Computed values

* tetragonal MnPt9Zn2 (space group #123): r²SCAN bulk modulus 232 GPa
* monoclinic KCu(HSeO3)2Br (space group #13): r²SCAN electron mass (at 13° from [10−1]) 11 m_e, electron mass (at 16° from [101]) 15 m_e
* orthorhombic Fe3Rh3Pt2 (space group #47): r²SCAN elastic constant (C44) 128 GPa, elastic constant (C55) 139 GPa, elastic constant (C66) 151 GPa
* orthorhombic Ta3PdN (space group #63): r²SCAN permittivity at 633 nm (ε1) 3.3, permittivity at 633 nm (ε2) 25
* orthorhombic YCu5S4 (space group #71): r²SCAN electrons per atom (filled shells, Y 4d) 2.1, electrons per atom (filled shells, Cu 3d) 9.8, band centre from the valence band top (filled shells, Cu 3d) -2.52 eV, electrons per atom (filled shells, S 3p) 4.9, band centre from the valence band top (filled shells, S 3p) -4.71 eV
* orthorhombic CeB2O4F (space group #61): r²SCAN+U field gradient Vzz (F) -2.26 ×10²¹ V/m², field gradient's asymmetry (F) 0.35
* monoclinic Sr2PdBr (space group #11): r²SCAN+rVV10 volume 30.3 Å³/atom
* monoclinic C16H12Cl4N2O2 (space group #15): r²SCAN+rVV10 shifted to the HSE06 gap refractive index at 589 nm (at 12° from a) 1.62, refractive index at 589 nm (at 36° from c) 2.17, refractive index at 589 nm (along b) 2.36